Computed values

* PdCo<sub>4</sub> (10-11) surface (P-3m1, No. 164), film thickness 8.8 Å: GGA-PBEsol magnetization M 1.46 Bohr magnetons per atom